Computed values

According to harmonic transition-state theory on r2SCAN+rVV10//rev-vdW-DF2, the reaction TiCl* + H* → Ti* + HCl* on Si/Ti-terminated C54-TiSi2(131) (axes a < b < c) (remark: the same calculation in rev-vdW-DF2 missed its lab check on barriers; freeing the products takes more than this barrier; no saddle, and the path may rise further; a reactant or product has no intact minimum) has a log10(k<sub>f</sub>/s⁻¹) at 200 °C, per site at unit coverages of -9.1, a log10(k<sub>f</sub>/s⁻¹) at 300 °C, per site at unit coverages of -5.1 and a log10(k<sub>f</sub>/s⁻¹) at 400 °C, per site at unit coverages of -2.3.